Calculated properties

We ran PBEsol on SnGe2Si2 (space group R3m, no. 160) and found that its elastic Debye temperature is 361.0 K.
When Y2HfTiN2O4 (space group C2, no. 5) is calculated with MACE-MPA-0 (machine-learned potential), the elastic Debye temperature is 512.1 K.
We ran HSE06 on In4PSb3 (space group R3m, no. 160) and found that its elastic Debye temperature is 221.8 K.
When Li2MgCdN2 (space group R3m) is calculated with PBEsol, the elastic Debye temperature is 528.8 K.